{"compound": "Ca2LaInSe4", "space_group": "P2/m, no. 10", "method": "r2SCAN+rVV10", "enthalpy of formation [eV per atom]": -1.87}
{"compound": "Tl2CdTiO4", "space_group": "Pmn21, no. 31", "method": "r2SCAN+rVV10", "enthalpy of formation [eV per atom]": -1.83}
{"compound": "HfTi3Bi", "space_group": "C2/m", "method": "DFT (r2SCAN)", "enthalpy of formation [eV per atom]": -0.15}
{"compound": "Ti3Nb3Bi2", "space_group": "R32, no. 155", "method": "DFT (r2SCAN)", "enthalpy of formation [eV per atom]": -0.11}